We ran r2SCAN+rVV10 on the reaction Sn-O + H2 → Sn-H + H-O of one molecule with one Sn-O bond in amorphous ZnSnO3 (at one 2.18 Å bond picked as typical, with the attacked Sn bonded to 6 O, and the leaving O to 1 Zn and 2 Sn at angles of 96° and 118° to the bond, before the molecule comes) (remark: a learned potential made the glass) and found that its Bader charge of the attacked Sn is 2.52 e and its Bader charge of the leaving O is -1.29 e.